Calculated properties

With r²SCAN+rVV10, we obtain for UInBa2S6 [P2_1/c, no. 14] an energy of formation of -1.8 eV per atom.
With r²SCAN+rVV10, we obtain for orthorhombic CuGeO3 [Pmma] a mean Bader basin volume (Cu) of 10.2 Å³, a mean Bader basin volume (Ge) of 7.6 Å³ and a mean Bader basin volume (O) of 13.5 Å³.